| crystal | symmetry | functional | remark | reflectance (589 nm) [%] | optical constant n at 589 nm |
|---|---|---|---|---|---|
| HgCd₂S₃ | Imm2 | HSE12 | doubtful: the k-mesh, or the interpolation on it, may be too coarse | 22.09 | 2.739 |